Computed values

formula  space group  case  method  remark  result
V-Pd compound V5Pd  P4/mmm  -  DFT (PBEsol)  -  average volume per atom 13 Å³/atom
LaFeO3  Imma  -1.6% biaxial strain in the (001) plane  hybrid DFT (HSE06)  doubtful  calculated band gap Eg 1.8 eV
Sc-Co-Ru compound Sc6Co2Ru3  Immm  -  DFT (PBEsol)  -  lowest optical phonon frequency at Γ (imaginary shown as negative) 91.83 1/cm
TiZrSnS6 (titanium zirconium tin sulfide)  R3  -  hybrid DFT (HSE06)  -  calculated direct band gap 1.742 eV
WSSe  P-6m2  -  rev-vdW-DF2  -  electron effective mass 0.45 m_0
Fe2Se3  R-3  -  DFT (PBEsol)  -  enthalpy of formation -0.3 eV per atom
Sc2Ti3N4 (scandium titanium nitride)  P-3m1  cell parameters taken from Sc2Zr3N4  DFT (PBEsol)  doubtful  density of states within about 0.2 eV of the Fermi energy 0.547 states/eV per atom
C13H10N4Te5  C2  +1.5% (010) biaxial strain  HSE06+D3  -  calculated band gap Eg 2.0 eV
NiPt3O8 (nickel platinum oxide)  P-3m1  -  LDA+U  -  calculated direct band gap 0.852 eV
oxygen  Cmcm  initial space group Cmcm  HSE06+D3(BJ)  doubtful: it relaxed to a cell whose proportions differ from the given one's by over 8%  calculated band gap Eg 2.3 eV
Zn-Y-Pd compound ZnY2Pd3  P4/mmm  +1% (001) biaxial strain  DFT (r2SCAN)  doubtful: the k-mesh, or the interpolation on it, may be too coarse  a-axis lattice constant 3.467 Å; c-axis lattice parameter 9.582 Å; mean nearest-neighbor separation 2.857 Å; d_min(Pd–first shell) 2.686 Å; longest Pd–X distance (X = first-shell neighbor) 3.013 Å; strain perpendicular to the (001) plane -0.717 %
Ba2GaO3Br  P4/nmm  pressurized to 6 GPa  hybrid DFT (HSE06)  -  calculated band gap Eg 3.7 eV
Ni-Pd-Zn compound NiPdZn10  Imm2  +1.5% uniaxial deformation along [010]  PBEsol+DMFT  -  highest long-lived on-site d-electron moment in the paramagnetic (PM) phase 0.030 μB; largest equal-time local magnetic moment of any d shell 0.871 μB; quasiparticle mass enhancement factor m*/mb 1.052
Pb4MgS5 (lead magnesium sulfide)  I4  -  DFT (PBEsol)  -  c13 17.90 GPa; c33 119.2 GPa; c44 17.07 GPa; Poisson's ratio (Voigt–Reuss–Hill average) 0.277; polycrystalline longitudinal sound velocity 3.699 km s⁻¹; polycrystalline shear wave velocity 2.053 km s⁻¹
PtSn3S6Se2  C2  -  DFT (LDA)  -  harmonic average of the effective mass of holes over crystal directions 0.921 m_0
V-Mn-Ir compound V2MnIr9  P4/mmm  -  DFT (r2SCAN)  not the ground state  magnetization M 0.3 μB/atom